First-principles data

According to B3PW91, a Rb atom occupying a Cs lattice site (Rb(Cs)) (site 1 of 2) in tetragonal Cs3O4Re in I-42m (1 in every 12 substituted) has a computed widest gap near the Fermi level of 3.443 eV and a computed gap between filled and empty levels of 3.443 eV.